DFT results

crystal  system  theory  off-center distance of the As dopant, charge state +4 [Å]
fluorite calcium fluoride  As-for-F substitution (As$_{F}$)  r²SCAN  2.12